We ran r2SCAN+rVV10 on hexagonal aluminum nitride (10-10) deposited on anti-Ruddlesden-Popper Ca4P2O (001) and found that its work of separation is 1.13 J/m², its shortest distance across is 2.29 Å and its interface dipole is 1.14 eV.

When P6/mmm LaGa2(0001) on Fd-3m C(100), fit 4 is calculated with r2SCAN+rVV10 (remark: this method failed a lab check: work of separation), the work of separation is 3.26 J/m².

When cubic calcium fluoride (110) deposited on C-type gadolinium oxide (110) is calculated with r2SCAN+rVV10, the work of separation is 2.02 J/m², the shortest distance across is 2.22 Å and the interface dipole is 0.0558 eV.

We ran r2SCAN+rVV10 on cubic strontium selenide (100) deposited on tetragonal strontium disulfide (001) and found that its work of separation is 0.446 J/m², its shortest distance across is 3.14 Å and its interface dipole is -0.242 eV.

We ran r2SCAN+rVV10 on C-type gadolinium oxide (110) deposited on cubic gallium phosphide (110) and found that its work of separation is 1.59 J/m², its shortest distance across is 1.90 Å and its interface dipole is -2.87 eV.

We ran r2SCAN+rVV10 on tetragonal InGaSb2 (100) [zincblende (110)] deposited on tetragonal AlInP2 (112) [zincblende (110)] and found that its work of separation is 0.835 J/m², its shortest distance across is 2.30 Å and its interface dipole is -0.454 eV.

We ran r2SCAN+rVV10 on fcc palladium (100) deposited on cubic potassium magnesium fluoride (100) (remark: this method failed a lab check: work of separation) and found that its work of separation is 0.717 J/m².

We ran r2SCAN+rVV10 on orthorhombic SrSn (010) deposited on fcc lead (111) and found that its work of separation is 0.846 J/m², its shortest distance across is 3.16 Å and its contact potential is -1.52 eV.

We ran r2SCAN+rVV10 on rutile ruthenium dioxide (110) deposited on tetragonal strontium peroxide (001) (remark: this method failed a lab check: work of separation) and found that its work of separation is 0.706 J/m².

We ran r2SCAN+rVV10 on rhombohedral aluminum fluoride (0001) deposited on rhombohedral calcium carbonate (10-14) and found that its work of separation is 1.30 J/m², its shortest distance across is 1.81 Å and its interface dipole is 3.23 eV.

We ran r2SCAN+rVV10 on trigonal hafnium disulfide (0001) deposited on hexagonal molybdenum diselenide (0001) and found that its work of separation is 0.275 J/m², its shortest distance across is 3.42 Å and its interface dipole is 0.0537 eV.

When hcp osmium (0001) deposited on hexagonal titanium monoselenide (10-10), lattice match 2 is calculated with r2SCAN+rVV10, the work of separation is 2.74 J/m², the shortest distance across is 2.45 Å and the contact potential is 1.58 eV.